## bare bixbyite In2O3(111), top In atom (originally bonded to 5 O) carrying 1 tfac (the surface has 1 H on its O atoms; tfac = trifluoroacetylacetonate), 1.78 nm² cell
r2SCAN+rVV10 results
remark: a state may be metastable
net Bader charge on the In atom: 1.97 e
total ligand charge by Bader partitioning: -0.78 e
outward shift of the In atom: 0.06 Å
smallest bond length linking the indium atom to the surface: 2.12 Å
number of remaining In–surface bonds: 5